ωB97M-V//ωB97X-D3(BJ) predicts that gaseous Fe(CO)4 (name: tetracarbonyliron) has a weight of Fe-centered 3d orbitals in the relaxed anion's excess-electron orbital of 51 %, a weight of C-centered 2p orbitals in the relaxed anion's excess-electron orbital of 26 %, a weight of O-centered 2p orbitals in the relaxed anion's excess-electron orbital of 17 % and a root-mean-square radius of the excess electron's orbital at the optimized anion geometry of 1.6 Å. ωB97M-V//ωB97X-D3(BJ) gives a ligand-transfer intermediate in the gas-phase reaction HfF4 + AlI3 → HfF3I + AlFI2 (singlet, containing both reactant and product bonds, off the reaction pathway) (remark: not checked against measurements) a ΔH(298 K) relative to separated reactants of -118.1 kJ/mol.